{"formula": "Pd4CuZn5", "sg": "P4/mmm", "xc": "r²SCAN", "imaginary part of the interband dielectric function at 3 eV": 7.5, "imaginary part of the interband dielectric function at 5 eV": 7.8}
{"formula": "TiIrAu", "sg": "C2/m", "xc": "r²SCAN", "D(E_F) [per eV per atom]": 0.53}
{"formula": "Ba₂AsP", "sg": "Cm", "xc": "r2SCAN+rVV10", "distance to the convex hull [meV per atom]": 64, "cohesive energy E_c [eV atom⁻¹]": 3.99, "theoretical density [g/cm³]": 4.97}
{"formula": "Cu₃S₂F₂", "sg": "P2₁/c", "xc": "r²SCAN", "bare plasma frequency ω_pl [eV]": 0.99, "rms Fermi velocity ⟨v_F²⟩^(1/2) [×10⁵ m/s]": 1.88, "ρ_0λ product [×10⁻¹⁶ Ω m²]": 103, "plasma frequency along the direction where it is lowest [eV]": 0.38, "ħω_p (max) [eV]": 1.36, "ρ_0λ along the best axis [×10⁻¹⁶ Ω m²]": 58.7}
{"formula": "Mg₂Zn₂Al", "sg": "P4/mbm", "xc": "r²SCAN", "bulk modulus K [GPa]": 62}
{"formula": "Mg₃AlSb₃", "sg": "Pnma", "xc": "r²SCAN", "conduction-band effective mass [m0]": 0.42}
{"formula": "Ti₆MoRh₅", "sg": "Cmmm", "xc": "r²SCAN", "ρλ product along the least favorable axis [×10⁻¹⁶ Ω m²]": 12.0}
{"formula": "La₂TaON₃", "sg": "Immm", "xc": "r2SCAN shifted to the HSE06 gap", "refractive index n_a at 589 nm": 2.82, "index of refraction along b at a wavelength of 589 nm": 3.37, "n_c(589 nm)": 3.53}
{"formula": "Zr2NiBi", "sg": "P21/m", "xc": "r²SCAN", "modulus of the Ni atomic spin moment with SO coupling [μB]": 0.31}
{"formula": "Ca2LuSe3", "sg": "P-3m1", "xc": "r²SCAN", "number of 5d electrons per lutetium atom in filled states": 2.2, "number of 4f electrons per lutetium atom in filled states": 14, "mean energy of the filled lutetium 4f states measured from the Fermi level [eV]": -6.66, "number of 4p electrons per selenium atom in filled states": 5.1, "mean energy of the filled selenium 4p states measured from the Fermi level [eV]": -4.80}
{"formula": "Cs₂Bi₂USe₆", "sg": "C2/m", "xc": "r2SCAN+rVV10", "distance to the convex hull [meV per atom]": 0.0, "cohesive energy E_c [eV atom⁻¹]": 3.73, "theoretical density [g/cm³]": 5.90, "ΔH_f (incl. SOC) [eV atom⁻¹]": -1.048}
{"formula": "Ni₂F₅", "sg": "C2/m", "xc": "r2SCAN+U", "distance between the nearest nickel and fluorine atoms [angstrom]": 1.79}
{"formula": "Ti₂N₂F", "sg": "I4/mmm", "xc": "r²SCAN", "D(E_F) [per eV per atom]": 0.39}
{"formula": "AgIn4AlSe8", "sg": "P-42m", "xc": "r2SCAN+rVV10", "distance to the convex hull [meV per atom]": 12, "cohesive energy E_c [eV atom⁻¹]": 3.47, "theoretical density [g/cm³]": 5.26}
{"formula": "Ca₅Sn₂As₆", "sg": "Pbam", "xc": "r2SCAN+rVV10", "number of 5s electrons per tin atom in filled states": 1.3, "mean energy of the filled tin 5s states measured from the valence band edge [eV]": -8.51, "number of 5p electrons per tin atom in filled states": 2.5, "number of 4s electrons per arsenic atom in filled states": 1.7, "mean energy of the filled arsenic 4s states measured from the valence band edge [eV]": -10.40, "number of 4p electrons per arsenic atom in filled states": 4.4}
{"formula": "B₆As", "sg": "R-3m", "xc": "r2SCAN shifted to the HSE06 gap", "static refractive index n(0)": 2.69, "high-frequency dielectric constant": 7.22, "real refractive index (589 nm)": 2.79, "optical birefringence (λ → ∞)": 0.074, "birefringence (λ = 589 nm)": 0.095, "Abbe's number": 24}
{"formula": "ScHfCoRh", "sg": "F-43m", "xc": "r2SCAN with spin–orbit coupling", "magnetization due to electron spin [T]": 0.18}
{"formula": "C₈H₁₀FeN₄O₆S₂", "sg": "P-1", "xc": "r2SCAN+rVV10 shifted to the HSE06 gap", "static refractive index n(0)": 1.80, "high-frequency dielectric constant": 3.25, "real refractive index (589 nm)": 1.84, "optical birefringence (λ → ∞)": 0.400, "birefringence (λ = 589 nm)": 0.438, "Abbe's number": 30}
{"formula": "GaCr₂Ti₂S₈", "sg": "Imm2", "xc": "r²SCAN", "average QTAIM charge of Ga [e]": 1.34, "average QTAIM charge of Cr [e]": 1.41, "average QTAIM charge of Ti [e]": 1.77, "average QTAIM charge of S [e]": -0.96}
{"formula": "Na₃U₂NpN₆", "sg": "C2/m", "xc": "HSE", "calculated energy gap [eV]": 1.4}
{"formula": "C₃₀H₃₄P₂S₂", "sg": "P1", "xc": "r2SCAN+rVV10", "distance to the convex hull [meV per atom]": 122, "cohesive energy E_c [eV atom⁻¹]": 4.81, "theoretical density [g/cm³]": 1.30}
{"formula": "CaGa₂Te₄", "sg": "I422", "xc": "r2SCAN+rVV10", "calcium electric field gradient (V_zz) [×10²¹ V/m²]": 0.46, "electric field gradient asymmetry η at the calcium nucleus": 0.00, "modulus of the calcium nuclear quadrupole coupling e²Qq/h [MHz]": 0.459, "Ca NQR frequency ν_NQR (highest line) [MHz]": 0.098, "gallium electric field gradient (V_zz) [×10²¹ V/m²]": 1.04, "electric field gradient asymmetry η at the gallium nucleus": 0.30}
{"formula": "C₁₄H₁₄N₂S₃", "sg": "P-1", "xc": "r2SCAN+rVV10", "number of 2p electrons per carbon atom in filled states": 2.8, "mean energy of the filled carbon 2p states measured from the valence band edge [eV]": -5.10, "number of 1s electrons per hydrogen atom in filled states": 0.7, "mean energy of the filled hydrogen 1s states measured from the valence band edge [eV]": -6.11, "number of 2p electrons per nitrogen atom in filled states": 3.3, "mean energy of the filled nitrogen 2p states measured from the valence band edge [eV]": -5.66}
{"formula": "K₅Mn₂S₆", "sg": "C2/c", "xc": "r2SCAN+rVV10", "manganese electric field gradient (V_zz) [×10²¹ V/m²]": -3.16, "electric field gradient asymmetry η at the manganese nucleus": 0.52, "modulus of the manganese nuclear quadrupole coupling e²Qq/h [MHz]": 25.2, "Mn NQR frequency ν_NQR (highest line) [MHz]": 7.21}
{"formula": "Rb4Ce3DyS8", "sg": "R-3m", "xc": "r2SCAN+rVV10", "m_e* in the ab plane [m0]": 1.0, "m_e* along c [m0]": 1.0}
{"formula": "Ba₄AgInO", "sg": "Cmcm", "xc": "r²SCAN", "modulus of the oxygen nuclear quadrupole coupling e²Qq/h [MHz]": 1.53, "O NQR frequency ν_NQR (highest line) [MHz]": 0.458}
{"formula": "ScRuAs", "sg": "P-62m", "xc": "r²SCAN", "modulus of the ruthenium nuclear quadrupole coupling e²Qq/h [MHz]": 16.4, "Ru NQR frequency ν_NQR (highest line) [MHz]": 4.54}
{"formula": "Mn₂InGaO₆", "sg": "R3", "xc": "r2SCAN+U", "Curie temperature (Tc) [K]": 168, "T_MF [K]": 244, "Weiss constant θ [K]": 216, "spin wave (SW) bandwidth W_SW [meV]": 67, "spin-wave stiffness constant D [meV Å²]": 69, "exchange stiffness constant A_ex [pJ/m]": 2.1}
{"formula": "Ti₂I₃Br", "sg": "Pmn2₁", "xc": "r2SCAN+U+rVV10", "conduction-band effective mass [m0]": 4.50}
{"formula": "TaS₃", "sg": "P2₁/m", "xc": "r2SCAN+rVV10", "stiffness coefficient c11 [GPa]": 66.8, "stiffness coefficient c12 [GPa]": 23.9, "stiffness coefficient c13 [GPa]": 49.2, "stiffness coefficient c22 [GPa]": 215, "stiffness coefficient c23 [GPa]": 29.7, "stiffness coefficient c33 [GPa]": 119}
{"formula": "Bi₂MgS₄", "sg": "Fd-3m", "xc": "r2SCAN+rVV10 shifted to the HSE06 gap", "direct absorption coefficient at 589 nm [per μm]": 0.00, "η_max of an ideal 0.5 μm thick solar cell (direct transitions only) [%]": 4.5}
{"formula": "Pt2FeGa", "sg": "P4/mmm", "xc": "r²SCAN", "real part of the dielectric constant at a wavelength of 633 nm": 4.4, "Im(ε) at 633 nm": 27}